Computed values

## tetragonal MgRh2B2 (I4/mmm)
TM results
ΔHf: -0.41 eV per atom

## tetragonal PtPd (I41/amd)
HSE06 results
calculated band gap: 0.00 eV